DFT results

With LAK, we obtain for tetragonal bismuth scandate (BiScO₃) (space group P4mm) (remark: doubtful: it includes the strain energy of another functional's geometry) a relative energy vs. the R3c polymorph of 91.84 meV atom⁻¹.

Calculations on orthorhombic lithium tantalate (LiTaO₃) (space group Cmcm) with PET-MAD-S 1.6 (machine-learned potential) yield a relative energy vs. the R3c polymorph of 197.6 meV atom⁻¹.

With DFT (r2SCAN), we obtain for tetragonal BiAlO₃ (bismuth aluminum oxide) (space group P4mm) (remark: doubtful: it includes the strain energy of another functional's geometry) a relative energy vs. the R3c polymorph of 0.820 meV atom⁻¹.

With rigid-ion Morse (force field), we obtain for ilmenite-type zinc metastannate (space group R3̄) a relative energy vs. the R3c polymorph of 87.30 meV atom⁻¹.